Calculated properties

When H2 adsorbed on a-SiO₂ (4.1 OH/nm²) bearing O-WCl₄* from O-H* + WCl₅ → O-WCl₄* + HCl (1.45 nm² cell) is calculated with transition-state theory on HSE06-D3(BJ)//r2SCAN+rVV10 (remark: not checked against measurements; one patch of a glass that a learned potential made; the precursor's own reaction is doubtful; the slab has a lower form), the common logarithm of k_des in s⁻¹ for the molecularly adsorbed species leaving intact at 150 °C is 12.5, the common logarithm of k_des in s⁻¹ for the molecularly adsorbed species leaving intact at 250 °C is 12.5, the common logarithm of k_des in s⁻¹ for the molecularly adsorbed species leaving intact at 350 °C is 12.5 and the common logarithm of k_des in s⁻¹ for the molecularly adsorbed species leaving intact at 450 °C is 12.5.
We ran transition-state theory on HSE06-D3(BJ)//r2SCAN+rVV10 on (cyclopentadienyl)tris(dimethylamido)hafnium adsorbed on a full inhibitor layer of octylphosphonic acid (bound by OctPO3H2 + OH* → PC8H17O3* + H* + H2O; 5.0 per nm²), less one molecule per cell, on amorphous HfO₂ surface with an OH density of 6.7 nm⁻² (1.19 nm² cell) (remark: not checked against measurements; one patch of a glass that a learned potential made; the reference layer relaxed to a lower form; with estimated vibrations) and found that its common logarithm of k_des in s⁻¹ for the molecularly adsorbed species leaving intact at 150 °C is 11.6.
When (cyclopentadienyl)tris(dimethylamido)hafnium adsorbed on a full inhibitor layer of octylphosphonic acid (bound by OctPO3H2 → PC8H18O3* + ½ H2; 5.7 per nm²), less one molecule per cell, on bare Ru(0001) (1.57 nm² cell) is calculated with transition-state theory on r2SCAN+rVV10 (remark: not checked against measurements; the reference layer relaxed to a lower form; with estimated vibrations), the common logarithm of k_des in s⁻¹ for the molecularly adsorbed species leaving intact at 150 °C is 11.6.